WReSe4 (space group P21/m) was studied in PBE+D3(BJ), where its volume equals 20.2 Å³ per atom.